Calculated properties

Within BEEF-vdW + harmonic transition-state theory on rescaled rev-vdW-DF2 geometries and vibrations, diffusion of subsurface S toward the Ti(0001) surface (1.9 at./nm² of S, subsurface-to-surface migration between the most stable sites, starting depth up to 2.15 Å) (remark: not checked against measurements; magnetic, but relaxed without spin; a whole plane shifted sideways, so it may depend on the slab's size; rough, as the saddle is mainly a motion of other atoms) is found to have a log10 of the rate constant in s⁻¹ (200 °C) of 11.1, a log10 of the rate constant in s⁻¹ (300 °C) of 11.5 and a log10 of the rate constant in s⁻¹ (400 °C) of 11.7.
Within r²SCAN on r²SCAN+rVV10 geometries, one NO molecule in amorphous SiO2 of low density (at one cell's lowest site, centred 3.27 Å from the nearest atom of the undisturbed glass, closest contact N to O 3.06 Å) (remark: not checked against measurements; the glass is a bond-switching model; the search can miss sites where the gas takes an electron or reacts) is found to have a solution energy (from the free gas, negative if bound) of -0.15 eV.
Within HSE, an Au atom occupying a Si lattice site ($\mathrm{Au_{Si}}$) in 4H-silicon carbide (4H polytype, charge -1, spin 1, on the hexagonal site of Si, about Cs symmetry, nucleus: C with 3 Si at 1.82 to 1.85 Å and 1 Au at 2.13 Å, 2.13 Å from the atom with the most spin) (remark: the ground state is unsure) is found to have a principal ¹³C hyperfine value (smallest in size) of 1.98 MHz, a principal ¹³C hyperfine value (middle in size) of 5.68 MHz, a principal ¹³C hyperfine value (largest in size) of 44.6 MHz and a core-polarization part of the isotropic ¹³C hyperfine coupling of -17.7 MHz.
Within r²SCAN ΔSCF on r²SCAN+rVV10 geometries, a surface Mo atom (bonded to 10 Mo, and to 2 C of the adsorbate; 0.2 Å above the adsorbate-free surface's top heavy atom; one of 2 alike) beside intact adsorbed Cr(CO)6 on Mo(110) (clean surface) (coverage 0.89 × 10¹⁴ cm⁻²) (remark: its lab check passed, but had no case like this) is found to have a core-level Mo 3d5/2 binding energy (from the Fermi level, calibrated to one measured line) of 227.89 eV, a core-level Mo 3d5/2 binding-energy shift (relative to the substrate's own line) of 0.00 eV, an initial-state part of the Mo 3d5/2 shift (relative to the substrate's own line) of 0.17 eV and a final-state (screening) part of the Mo 3d5/2 shift (relative to the substrate's own line) of -0.17 eV.
bond scission in MoO$_2$Br$_2$* giving MoOBr$_2$* + O* on Si-terminated tetragonal MoSi$_2$(112) after adsorption of an additional 16.9 Si atoms nm⁻² (surface cell area 1.24 nm²) was studied in harmonic transition-state theory on r²SCAN+rVV10//rev-vdW-DF2 (remark: the same calculation in rev-vdW-DF2 missed its lab check on clean surfaces' barriers; the layer has a lower arrangement that the search missed; the barrier may be too high, as the path starts above the reactants' lowest state; the surface itself rearranges; counts from the reactant's rearranged layer; the top may be too high, as its layer is in a higher form than the reactant's; may be too fast, as any rise to the separated fragments isn't counted), where its log10 of the reaction probability per collision from the gas (300 °C) equals 0.0.
A Ga–Ga defect pair ($\mathrm{Ga_{Mg}}$–$\mathrm{Ga_{Mg}}$) in magnesium oxide (MgO) (space group Fm-3m, #225) (charge -1, spin 1/2, about C2h symmetry, nucleus: O with 5 Mg at 2.01 to 2.15 Å and 1 Ga at 2.23 Å, 2.23 Å from the atom with the most spin, mean of 4 alike) was studied in HSE (remark: this charge is never the stable one), where its isotropic ¹⁷O hyperfine coupling a equals -53.4 MHz, its axial ¹⁷O hyperfine coupling b (A∥ = a + 2b) equals -7.53 MHz, its quadrupole coupling eQVzz/h of ¹⁷O equals -0.45 MHz, its field-gradient asymmetry η equals 0.30, its net spin on the atom (in its Voronoi cell) equals 0.047 electrons and its net s spin on the atom (in its PAW sphere) equals 0.006 electrons.
gaseous SeCl(OiPr) (name: chloro(isopropoxo)selenium) was studied in binary-encounter-Bethe (BEB) theory on G0W0 levels//ωB97X-D3(BJ) (remark: not checked against measurements), where its electron-impact ionization rate coefficient (Maxwellian electrons, kT = 2 eV) equals 4.8e-16 m³/s, its electron-impact ionization rate coefficient (Maxwellian electrons, kT = 3 eV) equals 3.7e-15 m³/s, its electron-impact ionization rate coefficient (Maxwellian electrons, kT = 5 eV) equals 2.4e-14 m³/s and its electron-impact ionization rate coefficient (Maxwellian electrons, kT = 10 eV) equals 1.2e-13 m³/s.
Within r²SCAN with HSE06 band edges, Fe on B's site in Al7BN8 (space group Cm) (an ordered alloy) (remark: this method missed its lab check on levels) is found to have a zero phonon line (hole capture at charge -1) of 3.24 eV, a relaxation energy (hole capture at charge -1) of 0.66 eV, a mean phonon energy (hole capture at charge -1) of 84 meV, a lower bound on the Huang Rhys factor (hole capture at charge -1) of 7.9, a classical barrier to nonradiative capture (hole capture at charge -1) of 2.52 eV and an emission width at 300 K (hole capture at charge -1) of 0.57 eV.
Cd on In's site in bixbyite In2O3 (space group Ia-3) (C2-symmetric In site, charge -1, no free-carrier scattering, 1e20 defects/cm³) was studied in HSE06 (partly with r²SCAN force constants) + T-matrix and Boltzmann transport (remark: the same calculation in r2SCAN missed its lab check on dopants that give free carriers), where its mean phonon-defect scattering rate from the mass change alone (0.5 THz) equals 6.4e-06 ns⁻¹, its mean phonon-defect scattering rate from the mass change alone (1 THz) equals 0.00010 ns⁻¹, its mean phonon-defect scattering rate from the mass change alone (1.5 THz) equals 0.00057 ns⁻¹, its mean phonon-defect scattering rate from the mass change alone (2 THz) equals 0.0020 ns⁻¹, its mean phonon-defect scattering rate from the mass change alone (3 THz) equals 0.016 ns⁻¹ and its mean phonon-defect scattering rate from the mass change alone (4 THz) equals 0.057 ns⁻¹.
Al(CH$_3$)$_2$Cl* → Al(CH$_3$)$_2$* + Cl* on the Al-terminated RuAl(100) surface with 1.9 PF$_3$/nm² preadsorbed (surface cell area 1.07 nm²) was studied in RPBE//rev-vdW-DF2 (remark: an adsorbed state may be short-lived), where its activation barrier from the adsorbed reactant equals 0.41 eV.
A Ta–La defect pair ($\mathrm{Ta_{Hf}}$–$\mathrm{La_{Hf}}$) in hafnium oxide (HfO$_2$) (space group Pca2$_1$, #29) (charge -1, spin 1/2, about C1 symmetry, nucleus: Hf with 7 O at 2.03 to 2.27 Å, 3.43 Å from the atom with the most spin) was studied in r²SCAN on HSE06 geometries (remark: hardly checked against measurements for such a metal; the electron may be partly the host's own; the isotropic part lacks core polarization), where its isotropic ¹⁷⁷Hf hyperfine coupling a equals 5.58 MHz and its axial ¹⁷⁷Hf hyperfine coupling b (A∥ = a + 2b) equals 0.17 MHz.
the reaction Ru(dmpd)2* → Ru(dmpd)* + dmpd* on Ru(0001) precovered with 5.0 H per nm² (1.59 nm² cell, dmpd: 2,4-dimethylpentadienyl) was studied in r²SCAN+rVV10//rev-vdW-DF2 (remark: the same calculation in rev-vdW-DF2 missed its lab check on clean surfaces' barriers; the barrier may be far too high, as the path may not begin at the reactant's lowest pose; the search may have missed a lower arrangement of the layer; the clean surface's value is doubtful; the clean surface was searched harder than the layer; DFT didn't follow the whole path; the saddle is mainly another motion than the bond's breaking; it binds differently on the clean surface), where its energy of the transition state less that on the clean surface, both relative to the gas equals 0.78 eV.
Within DD-r²SCAN + one-dimensional multiphonon theory with HSE06 coupling, Fe on Ga's site next to interstitial F in wurtzite GaN (space group P63mc) (net spin 3 μB at charge +1 and 4 μB at charge 0, in a metastable form at charge +1) (remark: the same atoms are lower as another defect; the pair isn't bound at some charges; from an extrapolated curve; near or past the s-wave limit, so it only shows fast capture; such values missed their lab check badly, and real capture can be far faster) is found to have a direct multiphonon capture cross-section at 300 K (hole capture at charge 0) of 9.5e-14 cm².
An O atom (neighbours Ga at 1.91 Å (which has 3 O), Zn at 2.06 Å (4 O), In at 2.11 Å (5 O), In at 2.34 Å (6 O); 3.21 Å from the defect) at interstitial H (charge -1; as H on metal; nearest metals Ga at 1.6 Å, Zn at 1.8 Å, In at 2.5 Å, Zn at 2.7 Å and Ga at 3.1 Å) in amorphous In-Ga-Zn oxide (In:Ga:Zn = 4:1:1) was studied in HSE06 ΔSCF on r²SCAN geometries (remark: not checked against measurements; a learned potential made the glass; usually not the lowest form at this charge; includes a lasting rearrangement of the glass; without the cell's charged background, about 0.2 eV higher per unit of positive charge), where its core-level O 1s binding-energy shift (relative to its element's mean in the defect-free film) equals 0.36 eV.
An O atom (neighbours Ga at 1.79 Å (which has 3 O), Ga at 1.87 Å (4 O), Zn at 2.01 Å (4 O); 3.62 Å from the defect) at an O vacancy (charge +2; the missing O was bonded to 1 In, 1 Ga and 1 Zn; nearest metals In at 2.1 Å, Zn at 2.3 Å, Ga at 2.6 Å, Ga at 3.7 Å and Ga at 3.9 Å) in amorphous In-Ga-Zn oxide (In:Ga:Zn = 1:2:1) (1 eV broadening, energy scale calibrated to ZnO's measured peak) was studied in r²SCAN with a full core hole (remark: such values missed their lab check; a learned potential made the glass), where its onset of the O K-edge absorption (where the cross-section reaches 0.25 Mb) equals 531.89 eV, its centroid of the O K-edge absorption (over 528 to 548 eV) equals 538.80 eV, its peak energy of the O K-edge absorption (1st of 2 peaks) equals 534.1 eV and its peak energy of the O K-edge absorption (2nd of 2 peaks) equals 538.3 eV.
Within ωB97M-V/SMD//B3LYP-D4, the second intermediate in the aqueous cleavage of the Si-N bond of SiF3-N(SiH3)2 (a cluster model of silicon nitride) by HF (1 further explicit water, etchant at 1 mol/L, associative path; at this point: adduct) is found to have a Si-N Wiberg bond order (bond to the leaving group) of 0.46, an intrinsic atomic orbital charge on the central Si of 2.06 e and an intrinsic atomic orbital charge on the leaving N of -1.12 e.
Within r²SCAN, an O atom (neighbours Ga at 1.83 Å (which has 3 O), Ga at 1.95 Å (5 O), In at 2.23 Å (6 O); 2.86 Å from the defect) at an O vacancy (charge +1; the missing O was bonded to 2 In and 1 Ga; nearest metals Ga at 1.8 Å, In at 2.1 Å, In at 2.3 Å, In at 3.2 Å and Ga at 3.3 Å) in a-InGaO (In:Ga = 2:1) (remark: a learned potential made the glass; the structure isn't a minimum in HSE06; it may ionize in a larger cell; this form is never the stable one in HSE06) is found to have a net s spin on the atom (in its PAW sphere) of 0.007 electrons and a net p spin on the atom (in its PAW sphere) of 0.051 electrons.
Within r²SCAN on r²SCAN+rVV10 geometries, a C atom (in C2H6ClSi; bonded to 3 H and Si; one of 2 alike) of reacted SiMe2Cl2 (split into C2H6ClSi (on Ti) and Cl (on Ti)) on pristine TiN(100) (coverage 0.86 × 10¹⁴ cm⁻²) (remark: other products may be lower) is found to have a Bader charge of C (ground state) of -0.70 e and a range of the initial-state C 1s shifts over the like atoms (highest less lowest) of 0.06 eV.
the reaction Ni(CH2CHCH2)(Cp)* → Ni(CH2CHCH)(Cp)* + H* on Al/Ni-terminated NiAl(110) precovered with 4.3 C2H5 per nm² (surface cell area 0.94 nm²) was studied in rev-vdW-DF2 (remark: the layer rearranges into a higher form than its reference, and a lower one may exist), where its C-H distance in the transition state (breaking bond) equals 1.71 Å, its magnitude of the transition state's imaginary frequency (rigid slab) equals 772 cm-1, its net Bader charge on the adsorbate in the transition state equals -0.46 e and its zero-point correction to the forward barrier equals -0.18 eV.
Within DD-r²SCAN, a Zn–Sn defect pair ($\mathrm{Zn_{Ga}}$–$\mathrm{Sn_{In}}$) in IGZO (InGaZnO$_4$) (space group P2/m, #10) (ordered cation arrangement, at the In site with 6 O nearest neighbours, mean distance 2.19 Å, net magnetization 1 μB in charge state +1 and 0 μB in charge state 0) (remark: such values missed their lab check) is found to have an emission width at 0 K (electron capture at charge +1) of 0.52 eV.
Within ωB97M-V//ωB97X-D3(BJ), the reactant complex of the gas-phase ligand exchange MoCp(CO)2(NO) + Al(CH3)3 → Mo(CH3)(CO)2(NO) + Al(CH3)2Cp (spin-zero state) (remark: not checked against measurements) is found to have an enthalpy at 298 K relative to the separated reactants of -57.5 kJ/mol.
Within r²SCAN, wz-AlN:Mg,Ta with 25% Mg and 12.5% Ta as percentages of all cation sites (biaxially strained (-3%) (0001) film, single Al$_{30}$Mg$_{12}$Ta$_6$N$_{48}$ SQS, coherent polarization reversal through the layered hexagonal phase) (remark: not checked against measurements) is found to have a switching barrier of 460.8 meV per formula unit, an energy of the reversed state relative to the start, with the dopants left in place of -0.9 meV per formula unit and a spontaneous polarization (half the charge switched along c) of 138.0 μC/cm².
Within TASK on r²SCAN+rVV10 geometries, a metal–ferroelectric–metal stack (P4mm PbZr$_{0.5}$Ti$_{0.5}$O$_3$ (001) film, IrO$_2$ (101) electrodes with O termination, short-circuited) (11 cation planes thick, ending in (Zr,Ti)O2, ordered alloy, rutile IrO2 strained to fit the film, abrupt single-domain model) (remark: the same calculation in HSE06 missed its lab check; the electrode is strained by up to 5.9%; an electrode reconstructed) is found to have an electron barrier (interface that the polarization points away from) of 2.41 eV, an electron barrier (interface that the polarization points toward) of 1.10 eV, a hole barrier (interface that the polarization points away from) of 1.00 eV and a hole barrier (interface that the polarization points toward) of 2.31 eV.
a (001) slab of Hf$_{0.5}$Zr$_{0.5}$O$_2$ in the monoclinic P21/c phase between shorted Ir(110) capacitor plates (8 cation planes thick, ordered alloy, clamped to the polar phase's lattice, twofold axis a along the polar phase's long axis, fcc Ir strained to fit the film, abrupt single-domain model) was studied in r²SCAN+rVV10 (remark: not checked against measurements), where its out-of-plane electric field in the film (magnitude) equals 0.0 MV/cm.
the MoO$_2$(CH$_3$O)Cl + CH$_3$OH → MoO$_2$(CH$_3$O)$_2$ + HCl TS (protolysis, gas phase) (on the singlet potential energy surface) was studied in ωB97X-D3(BJ), where its magnitude of the imaginary frequency equals 625 cm-1 and its total Hirshfeld charge on the first reactant's atoms equals -0.06 e.
Te on Si's site near the interface of pseudomorphic Si0.75Ge0.25 on Si(001) (d = 2.1 Å from interface 1 into Si$_{0.75}$Ge$_{0.25}$, NN: 4 Si) was studied in HSE (remark: one site in one model; this method missed its lab check), where its isotropic Si-29 hyperfine coupling of the atom with the most spin (charge state +1) equals -30.7 MHz.
wurtzite Zn0.67Mg0.33O with Be on 4.17% of the cation sites (stress-free, one quasi-random Zn30Mg16Be2O48 cell, single domain) was studied in HSE (remark: not checked against measurements), where its piezoelectric constant e33 equals 1.31 C/m², its piezoelectric constant e31 equals -0.58 C/m², its piezoelectric constant e15 equals -0.42 C/m² and its piezoelectric constant e31,f of a clamped film equals -1.23 C/m².
An O atom (of a hydroxyl; neighbours Zn at 2.14 Å (which has 4 O), In at 2.24 Å (6 O), In at 2.38 Å (6 O); H at 0.988 Å; 0.99 Å from the defect) at interstitial H (charge -1; as a hydroxyl; nearest metals In at 2.6 Å, In at 2.6 Å, In at 2.8 Å, In at 2.9 Å and Zn at 2.9 Å) in a-InGaZnO (In:Ga:Zn = 10:1:1) was studied in r²SCAN (remark: not checked against measurements; a learned potential made the glass; metals trap two of the electrons, and in HSE06 such forms are almost never as stable as charge +1; includes a lasting rearrangement of the glass; without the cell's charged background, about 0.2 eV higher per unit of positive charge; with the core hole its sign may differ), where its initial-state O 1s binding-energy shift (relative to its element's mean in the defect-free film) equals 0.59 eV and its initial-state O 1s binding-energy shift (relative to the same atom without the defect) equals 0.49 eV.
A vanadium atom occupying a Zr lattice site in monoclinic zirconia (space group P2$_1$/c, #14) (lowest-energy structure taken separately for each charge) was studied in DD-r²SCAN (remark: the supercell may bias an open shell's anisotropy; not checked against measurements), where its slope of the formation energy with tensile biaxial strain in the (001) plane (charge 0) equals 150 meV/% and its slope of the formation energy with tensile strain under uniaxial stress along [100] (charge 0) equals 38 meV/%.
Within G0W0@r²SCAN + r²SCAN relaxation energies, interstitial Zn in luzonite Ga3AlAs4 (space group P-43m) (an ordered alloy) (remark: a lower state may be missing; the guest may have taken a host atom's site; not converged with the cell's size; not checked against measurements) is found to have a transition level above valence band (+2/0) of 0.86 eV.
A La atom occupying a Ga lattice site ($\mathrm{La_{Ga}}$) in Ga$_7$AlAs$_8$ (space group F-43m, #216) (ordered compound, not a random alloy, Wyckoff site 4a, 4 × As at d$_{avg}$ = 2.46 Å, Δμ$_i$ = 0 for every element i (relative to the pure element)) was studied in HSE (remark: a hybrid suits this metal reservoir poorly; not checked against measurements), where its formation energy with Fermi level in mid gap equals 0.33 eV, its most stable charge with Fermi level in mid gap equals 0.00 e and its formation energy with Fermi level at valence band top (charge 0) equals 0.33 eV.
Sr on Be's site in wurtzite BeO (space group P63mc) was studied in r²SCAN, where its unpaired electrons (charge +1) equals 1, its unpaired electrons (charge 0) equals 0.0 and its unpaired electrons (charge -2) equals 0.0.